Ge$_5$SiN$_8$ in F-43m, cubic, uniaxial [001] strain of +1% by HSE06@PBE → computed E$_g$^dir 2.945 eV
ScBN$_2$ in P3m1, trigonal by PBE0 → computed E$_g$^dir 4.046 eV
CaGe2O5 in P-1, +1.5% uniaxial strain along [010] by revPBE+D3(BJ) → computed E$_g$^dir 2.367 eV
aluminum sulfide Al$_2$S$_3$ in R-3c, rhombohedral by PBEsol → computed E$_g$^dir 2.694 eV [lab value: Al2S3 (P61): band gap = 4.1 eV]
Cd2Zn8S8TeSe in Pm by HSE06@PBE → computed E$_g$^dir 1.555 eV
HfZrGeSiO$_8$ in I-4, tetragonal, uniaxial [001] strain of -1.6% by PBEsol → computed E$_g$^dir 4.434 eV
cadmium zinc manganese oxide CdZnMn$_4$O$_8$ in F222, orthorhombic, +1.5% (001) biaxial strain by PBEsol → computed E$_g$^dir 0.693 eV
B6N5P in P-6m2 by GFN1-xTB (tight binding) (remark: doubtful: the gap is so narrow that the bands may be crossed or inverted) → computed E$_g$^dir 0.449 eV